Li in place of Al at the 180° domain wall on (10-10) in wurtzite AlN, the zigzag inversion boundary IDB*, charge -2, one defect per 185 Å² of wall, wall moving held flat by r2SCAN on r2SCAN+rVV10 geometries (remark: not checked against measurements) -> barrier for the same area of wall without the defect 6.017 eV
substitutional Al_Hf defect at the (010) 180° domain wall of Pca2_1 HfO₂, tetragonal pattern kept, polar layers in register, -1% biaxial strain across the polar axis, charge -1, defect at (0, 0, 0) of the non-polar parent cell, one defect per 53 Å² of wall, wall moving with O staying in its cation tetrahedron by r2SCAN+rVV10 (remark: not checked against measurements) -> barrier for the same area of wall without the defect 0.213 eV
wurtzite ZnO with Hf replacing Zn at the 180° domain wall on (213̄0), IDB*, kink density 1 per 2.5 cells, wall displacement via kink migration, charge +2, wall coverage one defect per 89 Å² by PBEsol on r2SCAN+rVV10 geometries (remark: not checked against measurements) -> barrier for the same area of wall without the defect 0.482 eV
a vacancy of O at the head-to-tail 90° domain wall on (011) in polar orthorhombic (Pca21) Hf0.5Zr0.5O2, a twin that exchanges b and c, by the operation (a,c,b), cations ordered in planes that alternate along a, charge 0, defect at (0.25, 0.75, 0.75) of the non-polar parent's cell, 3-fold O site, one defect per 75 Å² of wall, wall moving with oxygen staying in its cation tetrahedron by PBEsol on r2SCAN+rVV10 geometries (remark: not checked against measurements) -> barrier for the same area of wall without the defect 0.068 eV
Y_Hf–V_O complex at the 180° (100) domain wall in orthorhombic Pca2_1 HfO₂, tetragonal pattern reversed, polar layers in register, charge +1, defect at (0, 0, 0) and (-0.25, -0.25, -0.25) in the non-polar parent cell, 3-fold O site, one defect per 51 Å² of wall, wall moving with O crossing the cation plane by r2SCAN+rVV10 (remark: not checked against measurements) -> barrier for the same area of wall without the defect 0.097 eV
Y in place of Zn at the 180° domain wall on (21-30) in wurtzite ZnO, an IDB* with a kink every 2½ cells, whose step moves those kinks, charge +1, one defect per 89 Å² of wall by LDA on r2SCAN+rVV10 geometries (remark: not checked against measurements) -> barrier for the same area of wall without the defect 0.524 eV
Si in place of Hf paired with a vacancy of O at the 180° domain wall on (010) in polar orthorhombic (Pca21) HfO2, with the tetragonal pattern kept and the polar layers in register, charge 0, defect at (0, 0, 0) and (0.25, -0.25, 0.25) of the non-polar parent's cell, 3-fold O site, one defect per 53 Å² of wall, wall moving with oxygen staying in its cation tetrahedron by HSE06 on r2SCAN+rVV10 geometries (remark: not checked against measurements) -> barrier for the same area of wall without the defect 0.254 eV